crystal & system & functional & remark & supercell dipole moment change due to adsorption, positive when the positive end points to the vacuum [e Å] & ΔZPE for adsorption [eV] & harmonic ΔS of adsorption at 250 °C and 1 bar [J/(mol K)] \\
\hline
methylated amorphous SiO2 (a model of SiOCH), with 2.8 Si-CH3 and 1.4 OH per nm² & Co(CO)3(NO) adsorbed, 1.45 nm² cell & r2SCAN+rVV10 & one patch of a glass that a learned potential made; the slab may have a lower form & -0.05 & 0.02 & -170 \\